1. alumina, oxygen recoil atom, corundum lattice, primary knock-on atom with 4 bonds to Al, 190-atom simulation cell at 0 K, initial velocity along [0.96 -1 0.04 0.74], 29° off the direction of a bond partner, impact parameter 0.8 Å for the O atom 2.6 Å ahead, one run at a recoil energy of 46.9 eV: r2SCAN molecular dynamics distance between the recoiling atom and its original site 28.35 fs into the recoil 2.37 Å, distance between the recoiling atom and its original site 42.49 fs into the recoil 2.45 Å, distance between the recoiling atom and its original site 63.22 fs into the recoil 2.77 Å, distance between the recoiling atom and its original site 92.59 fs into the recoil 2.77 Å, distance between the recoiling atom and its original site 139.61 fs into the recoil 2.69 Å, distance between the recoiling atom and its original site 211.01 fs into the recoil 2.94 Å